Simulation summary

HSE06 predicts that the (001) surface of AgBO2 (C2/c) (11.4 Å film) has a surface energy of 0.54 J/m². MACE-MPA-0 (machine-learned potential) predicts that the (010) surface of Ca3Pd (Pnma) (9.6 Å film) has a surface energy of 0.41 J/m². r2SCAN+rVV10 gives the (100) surface of CaRhGa3 (I4mm) (12.6 Å film) (remark: doubtful: the cell's symmetry or starting geometry may have kept it from a lower structure) a surface energy of 1.27 J/m². vdW-DF3-opt2 predicts that the (110) tetragonal TaAuAg surface (P4/nmm, No. 129) (film 8.1 angstroms in thickness) (remark: doubtful: it includes the strain energy of another functional's geometry) has a surface energy of 1.87 J/m². r2SCAN predicts that the (100) tetragonal Cs2TlVSe4 surface (I-42m, No. 121) (film 8.4 angstroms in thickness) has a surface energy of 0.17 J/m². r2SCAN+SOC predicts that the (100) tetragonal CaZnPtGe2 surface (I-4m2, No. 119) (film 6.2 angstroms in thickness) has a surface energy of 1.04 J/m². PBEsol predicts that the (0001) A-type samarium sesquioxide surface (film 11.5 angstroms in thickness) has a surface energy of 0.83 J/m². PBEsol gives the (010) monoclinic Zr2Ta3Ge4 surface (P21/c, No. 14) (film 6.9 angstroms in thickness) a surface energy of 2.38 J/m². BEEF-vdW gives the (100) surface of Cs3Ag2Cl3Br2 (I4/mmm) (7.7 Å film) (remark: doubtful: it includes the strain energy of another functional's geometry) a surface energy of 0.17 J/m². r2SCAN predicts that the (110) tetragonal Ba3Mg4La surface (P4/mmm, No. 123) (film 5.9 angstroms in thickness) has a surface energy of 0.49 J/m². PET-OMat-S (machine-learned potential) gives the (110) orthorhombic Ba2PN3 surface (Cmcm, No. 63) (film 10.9 angstroms in thickness) a surface energy of 0.59 J/m². PBEsol predicts that the (100) CrB-type scandium monosilicide surface (film 7.9 angstroms in thickness) has a surface energy of 2.05 J/m². HSE06 predicts that the (11-20) hexagonal HfAuIn surface (P-6m2, No. 187) (film 11.7 angstroms in thickness) (remark: doubtful: it includes the strain energy of another functional's geometry) has a surface energy of 1.33 J/m². HSE06 predicts that the (100) tetragonal SrScIn surface (P4/nmm, No. 129) (film 12.3 angstroms in thickness) (remark: doubtful: it includes the strain energy of another functional's geometry) has a surface energy of 0.92 J/m². PBEsol gives a (100) slab of tetragonal gadolinium copper oxide (Gd2CuO4) (I4/mmm, No. 139) (film 5.8 angstroms in thickness) a surface energy of 1.31 J/m². r2SCAN predicts that the (100) surface of Ta3Mo (Pmma) (4.6 Å film) has a surface energy of 2.74 J/m². mBEEF gives the (110) tetragonal V2Mo surface (I4/mmm, No. 139) (film 6.4 angstroms in thickness) (remark: doubtful: it includes the strain energy of another functional's geometry) a surface energy of 2.77 J/m². PET-MAD-S 1.6 (machine-learned potential) predicts that the (100) tetragonal HfPt2Si2 surface (I4/mmm, No. 139) (film 5.9 angstroms in thickness) has a surface energy of 1.45 J/m². MACE-MPA-0 (machine-learned potential) gives the (100) orthorhombic Ni5Al3 surface (Pbam, No. 55) (film 7.4 angstroms in thickness) a surface energy of 2.24 J/m². TM predicts that the (10-11) rhombohedral Hf5N4 surface (R-3m, No. 166) (film 5.5 angstroms in thickness) (remark: doubtful: it includes the strain energy of another functional's geometry) has a surface energy of 2.61 J/m². r2SCAN+rVV10 gives the (110) tetragonal TiIr2In surface (P4/mmm, No. 123) (film 8.4 angstroms in thickness) a surface energy of 2.26 J/m². vdW-DF-cx gives the (11-20) surface of KIBr2 (R-3m) (7.9 Å film) (remark: doubtful: it includes the strain energy of another functional's geometry) a surface energy of 0.14 J/m². SevenNet-l3i5 (machine-learned potential) gives the (001) tetragonal CaIn2Ir4Sn4 surface (I-42m, No. 121) (film 14.5 angstroms in thickness) a surface energy of 0.65 J/m². PBEsol predicts that the (001) orthorhombic Co4Ni surface (Immm, No. 71) (film 6.1 angstroms in thickness) has a surface energy of 2.94 J/m².